non-crystalline SiO$_2$ with 4.1 surface OH groups per square nanometer, reaction O-H* + HfCl4 → O-HfCl3* + HCl at a full inhibitor layer of 1,2,4-triazole (bound by triazole + OH* → C2H2N3* + H2O; 3.4 per nm²), less one molecule per cell,, 1.45 nm² cell, gas at 10 Pa | transition-state theory on rev-vdW-DF2//r2SCAN+rVV10 (remark: not checked against measurements; one patch of a glass that a learned potential made; the slab has a lower form; with estimated vibrations) | Arrhenius parameter E$_a$ for the rate constant from the adsorbed state at 250 °C: 0.80 eV | lg(k/s⁻¹) for the reaction starting from the adsorbed state, 250 °C: 5.4 | log10 k$_r$ (reverse reaction, k$_r$ in s⁻¹) at 250 °C: 6.1 | Arrhenius activation energy for desorption of the gaseous product at 250 °C: 0.32 eV | log10[k$_{des}$(product) (s⁻¹)] at 250 °C: 12.5 | log10 of the reaction probability at 250 °C: -0.1